With r2SCAN+rVV10//rev-vdW-DF2, we obtain for the sublimation Zn4(C5H9O)4(Et)4(s) → Zn4(C5H9O)4(Et)4(g) (C5H9O has SMILES [O-]CC1CCC1) (molecular crystal, space group I41/a, 2 formula units per primitive cell) (remark: the same calculation in rev-vdW-DF2 missed its lab check on differences between like compounds) a static sublimation energy (no vibrations) of 204.7 kJ/mol and a sublimation enthalpy at 298 K of 201.2 kJ/mol. Calculations on a primary O recoil in IGZO (InGaZnO4) (layered Ga/Zn-ordered structure (b < a < c), PKA bonded to 2 Ga and 2 Zn, 182-atom supercell at 0 K, recoil along [1 -0.3 -0.75], 42° from aiming at a bonded neighbour, passing 0.3 Å from the O atom 2.6 Å ahead) with r2SCAN molecular dynamics (remark: this method missed its lab check in oxides; may be off, as a trajectory didn't conserve energy well; may depend on the k-points and the cell's size; from the kinematics of one head-on collision with a free atom) yield a minimum H ion energy to give the threshold recoil (for any lasting damage) of 106 eV, a minimum He ion energy to give the threshold recoil (for any lasting damage) of 37.0 eV, a minimum B ion energy to give the threshold recoil (for any lasting damage) of 24.6 eV, a minimum F ion energy to give the threshold recoil (for any lasting damage) of 23.9 eV, a minimum Ar ion energy to give the threshold recoil (for any lasting damage) of 29.0 eV and a minimum As ion energy to give the threshold recoil (for any lasting damage) of 40.9 eV. With HISS + one-dimensional multiphonon theory with HSE06 coupling, we obtain for Te on O's site in bixbyite In2O3 (Ia-3) (net spin 1 μB at charge +3 and 0 μB at charge +2, in a metastable form at charge +3) (remark: it has rearranged away from the named sites; one charge is never the lowest (negative U); one vibration describes it poorly; other routes probably dominate; such values missed their lab check badly, and real capture can be far faster) a direct multiphonon capture cross-section at 300 K (electron capture at charge +3) of 5.1e-20 cm². Calculations on SiH3SiH2 on the (321) surface of molybdenum precovered with 6.3 iodine atoms per nm² (in-plane cell area 1.11 nm²) with r2SCAN+rVV10//rev-vdW-DF2 (remark: the same calculation in rev-vdW-DF2 missed its lab check on clean surfaces; the layer rearranges into a higher form than its reference, and a lower one may exist; an adsorbate has partly split) yield a formation energy (against SiH4(g) and H2(g)) of -2.01 eV. With DFT (r2SCAN), we obtain for interstitial O near the interface of amorphous Al2O3 on amorphous SiO2 (3.4 Å into the amorphous Al2O3 from interface 1, bonded to 1 O + 1 Si at charge +1, bonded to 2 Si at charge -2, Fermi level at the VBM of amorphous Al2O3, against O2 molecules) (remark: one site in one model; its depth differs with its charge; not checked against measurements) a formation energy (charge +1) of 0.99 eV and a formation energy (charge -1) of 2.73 eV. With hybrid DFT (HSE06), we obtain for F on O's site next to interstitial H in MgO (Fm-3m) (charge +1, spin 1/2, about C3v symmetry, nucleus: Mg with 6 O at 2.08 to 2.12 Å, 3.59 Å from the atom with the most spin, mean of 6 alike) (remark: this charge is never the stable one) a quadrupole coupling eQVzz/h of ²⁵Mg of 0.66 MHz and a net spin on the atom (in its Voronoi cell) of 0.003 electrons. Calculations on an O atom (neighbours Ga at 1.81 Å (which has 4 O), Ga at 1.85 Å (5 O), Ga at 1.96 Å (3 O); 2.5 Å from the defect) at an O vacancy (charge 0; the missing O was bonded to 2 Ga; nearest metals Ga at 1.4 Å, Ga at 1.6 Å, Ga at 2.7 Å, Ga at 3.6 Å and Ga at 3.6 Å) in Ga2O3 in the amorphous state (1 eV broadening applied, energy calibrant: measured ZnO peak) with r2SCAN with a full core hole (remark: not checked against measurements; a learned potential made the glass) yield a peak cross-section of the O K-edge absorption (1st of 3 peaks) of 1.39 Mb, a peak cross-section of the O K-edge absorption (2nd of 3 peaks) of 0.99 Mb and a peak cross-section of the O K-edge absorption (3rd of 3 peaks) of 0.58 Mb. With DD-PBE0 on HSE06 geometries, we obtain for a defect pair of the H interstitial and a Ti atom occupying a Hf lattice site (H(i)–Ti(Hf)) in ferroelectric orthorhombic hafnium oxide (charge -2, spin 1/2, about C1 symmetry, nucleus: H with 3 Hf at 1.95 to 2.54 Å and 2 O at 2.12 to 2.14 Å, part of the defect, 2.62 Å from the atom with the most spin) (remark: the electron may be partly the host's own) an isotropic ¹H hyperfine coupling a of -1.19 MHz, an axial ¹H hyperfine coupling b (A∥ = a + 2b) of 4.85 MHz and a net spin on the atom (in its Voronoi cell) of 0.008 electrons. With r2SCAN ΔSCF, we obtain for a Ga atom (with a share of the trapped electrons; neighbours O at 1.87, 1.98 and 2.02 Å; nearest metal Ga at 2.55 Å; 1.49 Å from the defect) at an O vacancy (charge 0; the missing O was bonded to 3 Ga; nearest metals Ga at 1.5 Å, Ga at 1.7 Å, Ga at 2.9 Å, Ga at 3.0 Å and Zn at 3.5 Å) in amorphous Ga-Zn oxide (Ga:Zn = 5:1) (remark: not checked against measurements; a learned potential made the glass) a core-level Ga 2p binding-energy shift (relative to its element's mean in the defect-free film) of -0.25 eV. With r2SCAN+rVV10, we obtain for a Mo atom (bonded to 2 O and 2 Cl, and to O of the surface) of intact adsorbed MoO2Cl2 on pristine hexagonal La2O3(0001) (at a coverage of 0.83/nm²) a bond length Mo-O of 1.72 Å, a shortest bond length Mo-Cl of 2.31 Å, a longest bond length Mo-Cl of 2.45 Å, a bond length Mo-O (to the surface) of 1.90 Å and a height above the adsorbate-free surface's top heavy atom of 2.1 Å. Calculations on an Ir atom occupying a Zr lattice site (IrZr) in monoclinic zirconia (P21/c) (charge -2, spin 1/2, about C1 symmetry, nucleus: Zr with 7 O at 2.03 to 2.29 Å, 3.81 Å from the atom with the most spin) with PBEsol on HSE06 geometries (remark: this charge is never the stable one) yield a net spin on the atom (in its Voronoi cell) of 0.009 electrons. With DFT-PBEsol, we obtain for S diffusion along the Σ27 (115)[1-10] symmetric tilt grain boundary in fcc Cu (remark: the same calculation in r2SCAN missed its lab check) a segregation energy from its most stable site in bulk Cu (negative if bound) of -0.33 eV.